Calculated properties

compound & space group & system & method & remark & result \\
\hline
low quartz (silica) & - & complex formed by Si-site Ge and interstitial O, charge +1, spin 1/2, about C1 symmetry, nucleus: O with 1 Si at 1.64 Å and 1 Ge at 1.70 Å, 2.63 Å from the atom with the most spin & HSE06 & - & isotropic ¹⁷O hyperfine coupling a -7.20 MHz; axial ¹⁷O hyperfine coupling b (A∥ = a + 2b) -4.66 MHz; quadrupole coupling eQVzz/h of ¹⁷O -7.23 MHz; field-gradient asymmetry η 0.26; net spin on the atom (in its Voronoi cell) 0.023 electrons; net s spin on the atom (in its PAW sphere) 0.001 electrons \\
monoclinic HfO2 & P21/c & interstitial Ru, charge -1, spin 1/2, about C1 symmetry, nucleus: O with 3 Hf at 2.03 to 2.12 Å, 2.85 Å from the atom with the most spin & DD-PBE0 on HSE06 geometries & this charge is never the stable one & isotropic ¹⁷O hyperfine coupling a -17.2 MHz; axial ¹⁷O hyperfine coupling b (A∥ = a + 2b) -6.10 MHz; quadrupole coupling eQVzz/h of ¹⁷O -0.71 MHz; net spin on the atom (in its Voronoi cell) 0.047 electrons \\